DFT results

A C atom (in C5H5Mg; bonded to H, 2 C and Mg; one of 5 alike) of the adsorbed product of the step O-H* + MgCp2 → O-Mg(C5H5)* + CpH on Ge(100)-(2×1):H,OH with one of each on every dimer and all OH along the same edge of the row (coverage 0.78 × 10¹⁴ cm⁻²) was studied in r²SCAN on r²SCAN+rVV10 geometries (remark: the product may have lower forms), where its initial-state Bader charge of C (no core hole) equals -0.21 e, its Bader charge of C with the core hole (hole charge included) equals -1.28 e, its adsorbate Bader electron gain in the core-hole state (overstates charge transfer) equals 0.08 and its spread of initial-state C 1s binding-energy shifts over like sites (maximum minus minimum) equals 0.08 eV.
A C atom (bonded to 3 H and O) of intact adsorbed MeOH on pristine (0001) facet of hexagonal-phase La₂O₃ (coverage 0.83 × 10¹⁴ cm⁻²) was studied in r²SCAN on r²SCAN+rVV10 geometries (remark: at best metastable, as a reacted form is lower; a little less sure, as it converged slowly), where its Bader charge of C with the core hole (hole charge included) equals -0.59 e and its adsorbate Bader electron gain in the core-hole state (overstates charge transfer) equals 0.13.
O-site C complexed with Zr-site Nb in monoclinic zirconia [P2₁/c] (charge -1, on the O site with 4 Zr at 2.15 to 2.27 Å, atom: C with 1 Nb at 1.93 Å and 3 Zr at 2.20 to 2.28 Å, part of the defect) was studied in DFT-r2SCAN, where its ground-state partial charge on carbon from Bader analysis equals -1.60 e.
Within r²SCAN on r²SCAN+rVV10 geometries, a C atom (in a molecule with no bond to the surface; bonded to 3 H and C; one of 3 alike) of intact adsorbed tBuOH on OH-terminated amorphous SiO₂ (4.1 OH nm⁻²) (coverage 0.69 × 10¹⁴ cm⁻²) (remark: one small patch, and a learned potential made the glass; the surface is metastable, as it has a lower form) is found to have an initial-state Bader charge of C (no core hole) of 0.08 e, a Bader charge of C with the core hole (hole charge included) of -1.08 e, an adsorbate Bader electron gain in the core-hole state (overstates charge transfer) of 0.05 and a spread of initial-state C 1s binding-energy shifts over like sites (maximum minus minimum) of 0.07 eV.
Within r²SCAN on r²SCAN+rVV10 geometries, a C atom (bonded to 2 H, O and C; one of 3 alike) of intact adsorbed (3-aminopropyl)triethoxysilane on O-precovered Ru(0001) (0.25 ML, hcp sites, 2×2) (coverage 0.57 × 10¹⁴ cm⁻²) is found to have an initial-state Bader charge of C (no core hole) of 0.50 e and a spread of initial-state C 1s binding-energy shifts over like sites (maximum minus minimum) of 0.16 eV.
Within r²SCAN on r²SCAN+rVV10 geometries, a C atom (bonded to O and 2 C; one of 2 alike) of intact adsorbed acetylacetone (enol) on hydroxylated (001) surface of monoclinic HfO₂ with 7.6 bridging OH groups per nm² (coverage 0.95 × 10¹⁴ cm⁻²) (remark: at best metastable, as a reacted form is lower) is found to have an initial-state Bader charge of C (no core hole) of 0.79 e and a spread of initial-state C 1s binding-energy shifts over like sites (maximum minus minimum) of 0.09 eV.
A C interstitial defect in molybdenum mononitride [Pnma] (most stable, C-for-N kick-out, C surrounded by 6 Mo, host N relaxed off lattice sites) was studied in DFT-r2SCAN, where its QTAIM atomic charge q(C) equals -1.37 e and its C Bader volume equals 9.2 Å³.
A C atom (in C5H7CuO2; bonded to H and 2 C) of the adsorbed product of the step Cu(acac)2 → Cu(acac)* + acac* on pristine iridium (111) substrate (coverage 0.98 × 10¹⁴ cm⁻²) was studied in r²SCAN on r²SCAN+rVV10 geometries (remark: the product may have lower forms; the hole is probably overscreened in this small cell; a charge-transfer final state, so the main line may lie higher), where its Bader charge of C with the core hole (hole charge included) equals -1.27 e and its adsorbate Bader electron gain in the core-hole state (overstates charge transfer) equals 0.71.
A C atom (in C6H18AlN3; bonded to 3 H and N; C-N 1.49 Å; one of 2 alike) of reacted Al(NMe2)3 (turned into C6H18AlClN3 (with Cl from the slab, on Si)) on Cl–Si(100)(2×1) with one Si–Cl bond per dimer atom (coverage 0.85 × 10¹⁴ cm⁻²) was studied in r²SCAN on r²SCAN+rVV10 geometries (remark: other products may be lower), where its initial-state Bader charge of C (no core hole) equals 0.25 e, its Bader charge of C with the core hole (hole charge included) equals -0.84 e and its adsorbate Bader electron gain in the core-hole state (overstates charge transfer) equals 0.16.
Within r²SCAN on r²SCAN+rVV10 geometries, a C atom (in CO; bonded to O, and to 3 W of the surface) of reacted COS (split into CO (on W) and S (on W)) on pristine tungsten (110) substrate (coverage 0.88 × 10¹⁴ cm⁻²) (remark: other products may be lower) is found to have an initial-state Bader charge of C (no core hole) of -0.03 e, a Bader charge of C with the core hole (hole charge included) of -0.60 e and an adsorbate Bader electron gain in the core-hole state (overstates charge transfer) of 1.09.
Within DFT-r2SCAN, C-site Cl complexed with C-site P in 4H-silicon carbide (4H, Q = 0, C–Si bonds of 1.88–1.90 Å (4 bonds) at one C site and 1.89 Å (4 bonds) at the other) is found to have an average Bader charge of 4 C atoms 4.1 Å from the defect center of -2.74 e and an average Bader charge of 2 C atoms 4.5 Å from the defect center of -2.75 e.
Within r²SCAN on r²SCAN+rVV10 geometries, a C atom (in C2H6N; bonded to 3 H and N; one of 2 alike) of the adsorbed product of the step SiMe3* → SiMe2* + Me* (earlier: SiMe3(NMe2) dissociates at its bond to NMe2) on pristine platinum (111) substrate (coverage 0.94 × 10¹⁴ cm⁻²) (remark: the program warned about the relaxation's electronic state; the product may have lower forms) is found to have an initial-state Bader charge of C (no core hole) of 0.38 e, a Bader charge of C with the core hole (hole charge included) of -0.76 e, an adsorbate Bader electron gain in the core-hole state (overstates charge transfer) of 0.62 and a spread of initial-state C 1s binding-energy shifts over like sites (maximum minus minimum) of 0.06 eV.
Within r²SCAN on r²SCAN+rVV10 geometries, a C atom (in C3H8N; bonded to 3 H and N) of reacted Zr(NEtMe)4 (split into C9H24N3Zr (on Mo and O) and C3H8N (on Mo)) on Mo(110), with half a layer of O in threefold hollows (2×1) (coverage 0.55 per nm²) (remark: other products may be lower) is found to have an initial-state Bader charge of C (no core hole) of 0.29 e, a Bader charge of C with the core hole (hole charge included) of -0.80 e and an adsorbate Bader electron gain in the core-hole state (overstates charge transfer) of 0.51.
A C atom (bonded to 2 H and 2 C; one of 2 alike) of intact adsorbed BuNH2 on hydroxylated (001) face of anatase-phase TiO₂ bearing 4.7 terminal OH groups per square nanometer (coverage 0.78 × 10¹⁴ cm⁻²) was studied in r²SCAN on r²SCAN+rVV10 geometries (remark: the real surface's full reconstruction is left out; at best metastable, as a reacted form is lower), where its initial-state Bader charge of C (no core hole) equals 0.07 e, its Bader charge of C with the core hole (hole charge included) equals -1.08 e, its adsorbate Bader electron gain in the core-hole state (overstates charge transfer) equals 0.08 and its spread of initial-state C 1s binding-energy shifts over like sites (maximum minus minimum) equals 0.15 eV.
A C atom (in C4H12NSi; bonded to 3 H and N; C-N 1.47 Å) of reacted SiMe2(NMe2)2 (split into C4H12NSi (on Ta) and C2H6N (on Ta)) on bare θ-TaN(0001), ending in Ta (coverage 1.12 × 10¹⁴ cm⁻²) was studied in r²SCAN on r²SCAN+rVV10 geometries (remark: the surface is metastable, as it has a lower form; other products may be lower), where its initial-state Bader charge of C (no core hole) equals 0.27 e, its Bader charge of C with the core hole (hole charge included) equals -0.81 e and its adsorbate Bader electron gain in the core-hole state (overstates charge transfer) equals 0.61.
Within r²SCAN on r²SCAN+rVV10 geometries, a C atom (in C5HF6O2, which has no bond to the surface; bonded to 3 F and C; one of 2 alike) of reacted hexafluoroacetylacetone (enol) (split into C5HF6O2 (with no bond to the surface) and H (on O)) on GaN(0001) with 0.75 ML OH and 0.25 ML H₂O together capping every top Ga atom (coverage 0.95 × 10¹⁴ cm⁻²) (remark: the slab has an unscreened polarization field; the surface is metastable, as it has a lower form; other products may be lower) is found to have an initial-state Bader charge of C (no core hole) of 1.83 e, a Bader charge of C with the core hole (hole charge included) of 0.89 e, an adsorbate Bader electron gain in the core-hole state (overstates charge transfer) of 0.07 and a spread of initial-state C 1s binding-energy shifts over like sites (maximum minus minimum) of 0.10 eV.
Within r²SCAN on r²SCAN+rVV10 geometries, a C atom (bonded to H and 2 C; one of 3 alike) of intact adsorbed NiCp2 on clean CoSi₂(111) with the surface stacking sequence Si/Co/Si (coverage 0.91 × 10¹⁴ cm⁻²) (remark: partly dissociated, with a bond stretched by over 18%) is found to have an initial-state Bader charge of C (no core hole) of -0.04 e, a Bader charge of C with the core hole (hole charge included) of -1.23 e, an adsorbate Bader electron gain in the core-hole state (overstates charge transfer) of 0.86 and a spread of initial-state C 1s binding-energy shifts over like sites (maximum minus minimum) of 0.41 eV.
A C atom (in C2H6N; bonded to 3 H and N; C-N 1.48 Å; one of 2 alike) of the adsorbed product of the step Hf(NMe2)3* → Hf(NMe2)2* + NMe2* (earlier: Hf(NMe2)4 dissociates at its bond to NMe2) on clean amorphous InGaZnO₄ surface (coverage 0.86 × 10¹⁴ cm⁻²) was studied in r²SCAN on r²SCAN+rVV10 geometries (remark: one small patch, and a learned potential made the glass; the product may have lower forms), where its initial-state Bader charge of C (no core hole) equals 0.31 e, its Bader charge of C with the core hole (hole charge included) equals -0.78 e, its adsorbate Bader electron gain in the core-hole state (overstates charge transfer) equals 0.17 and its spread of initial-state C 1s binding-energy shifts over like sites (maximum minus minimum) equals 0.14 eV.
A C atom (bonded to 3 H and N; one of 6 alike) of intact adsorbed HfCp(NMe2)3 on bare GaAs(110) (coverage 0.74 per nm²) was studied in r²SCAN on r²SCAN+rVV10 geometries, where its initial-state Bader charge of C (no core hole) equals 0.31 e, its Bader charge of C with the core hole (hole charge included) equals -0.82 e, its adsorbate Bader electron gain in the core-hole state (overstates charge transfer) equals 0.17 and its spread of initial-state C 1s binding-energy shifts over like sites (maximum minus minimum) equals 0.41 eV.
Within r²SCAN on r²SCAN+rVV10 geometries, a C atom (bonded to H, C and S, and to Co of the surface; one of 2 alike) of intact adsorbed thiophene on pristine cobalt (0001) substrate (coverage 1.19 × 10¹⁴ cm⁻²) (remark: at best metastable, as a reacted form is lower) is found to have an initial-state Bader charge of C (no core hole) of -0.30 e, a Bader charge of C with the core hole (hole charge included) of -1.18 e and an adsorbate Bader electron gain in the core-hole state (overstates charge transfer) of 0.88.
A C atom (in CO; bonded to O, and to 3 Pd of the surface) of reacted Mo(CO)6 (split into C5MoO5 (on Pd) and CO (on Pd)) on pristine palladium (111) substrate (coverage 0.95 × 10¹⁴ cm⁻²) was studied in r²SCAN on r²SCAN+rVV10 geometries (remark: other products may be lower), where its initial-state Bader charge of C (no core hole) equals 0.90 e, its Bader charge of C with the core hole (hole charge included) equals 0.19 e and its adsorbate Bader electron gain in the core-hole state (overstates charge transfer) equals 1.16.
Within r²SCAN on r²SCAN+rVV10 geometries, a C atom (in C2H6Al; bonded to 3 H and Al; one of 2 alike) of the adsorbed product of the step AlMe3 → AlMe2* + Me* on pristine copper (111) substrate (coverage 1.14 × 10¹⁴ cm⁻²) (remark: the product may have lower forms) is found to have an initial-state Bader charge of C (no core hole) of -0.66 e, a Bader charge of C with the core hole (hole charge included) of -1.33 e and an adsorbate Bader electron gain in the core-hole state (overstates charge transfer) of 0.55.
A C atom (in C2H6N; bonded to 3 H and N; one of 2 alike) of the adsorbed product of the step SiMe3(NMe2) → SiMe3* + NMe2* on bare InAs(110) (coverage 0.64 per nm²) was studied in r²SCAN on r²SCAN+rVV10 geometries (remark: the product may have lower forms), where its initial-state Bader charge of C (no core hole) equals 0.35 e, its Bader charge of C with the core hole (hole charge included) equals -0.77 e and its adsorbate Bader electron gain in the core-hole state (overstates charge transfer) equals 0.22.
Within r²SCAN on r²SCAN+rVV10 geometries, a C atom (in C2H3O2; bonded to 2 O and C) of reacted acetic acid (split into C2H3O2 (on Si) and H (on N)) on amorphous Si3N4 with 4.3 F and 4.3 NH per nm² (coverage 0.86 per nm²) (remark: one small patch, and a learned potential made the glass; the surface is metastable, as it has a lower form; other products may be lower) is found to have an initial-state Bader charge of C (no core hole) of 1.61 e.